Calculated properties

With PBEsol, we obtain for orthorhombic Ba3Au (Cmcm, no. 63) a formation energy of -0.37 eV/atom.

With r2SCAN, we obtain for orthorhombic AlO(OH) (Pmn2_1, no. 31) an optical permittivity ε_opt of 3.01, a min. optical phonon freq. (Γ point) of 286 cm⁻¹, a maximum zone-center phonon frequency with LO-TO splitting of 2934 cm⁻¹ and a mean polar phonon frequency of 447 cm⁻¹.

With r2SCAN, we obtain for tetragonal Zr4IrCu (I422, no. 97) a density ρ of 8.83 g cm⁻³, an energy relative to the most stable decomposition products of 20 meV/atom, a cohesive energy of 6.06 eV/atom and an electronic density of states at the Fermi level N(EF) of 1.05 per eV per atom.

With rev-vdW-DF2, we obtain for orthorhombic BPS4 (I222, no. 23) a formation energy of -0.30 eV/atom.

With r2SCAN, we obtain for Li2CaTiO4 (I-42m) a net magnetic moment μ of 0.00 μB/atom.

Calculations on monoclinic BAsO4 (P2/c, no. 13) with r2SCAN yield a formation energy of -1.79 eV/atom.

With Boltzmann equation in PBEsol, we obtain for tetragonal ordered Ge0.75Si0.25 (I-42d, no. 122) (temperature: 300) a PBEsol mean lattice thermal conductivity κL at 300 K of 40.5 W/m·K.

With r²SCAN+rVV10, we obtain for YbAg (Pm-3m) a formation energy of -0.34 eV/atom.

Calculations on Cs2CrCl6 (I4/mmm) (gap: HSE06, wavelength: 589, thickness: 500) with r²SCAN+rVV10 with independent particles and HSE06's gap, at long wavelengths yield an independent-particle refractive index in the long-wavelength limit of 1.97 and a long-wavelength birefringence in the independent-particle approximation of 0.197.

Calculations on monoclinic TlInSn2S4 (C2/m, no. 12) with HSE06 yield a calculated lowest direct bandgap of 1.56 eV.

Calculations on orthorhombic K3AuSn4 (Pmmn, no. 59) with r2SCAN yield a density ρ of 4.51 g cm⁻³, an energy relative to the most stable decomposition products of -42 meV/atom and a cohesive energy of 2.76 eV/atom.

Calculations on monoclinic ThOCl2 (P2_1/m, no. 11) with r2SCAN yield an optical permittivity ε_opt of 3.99.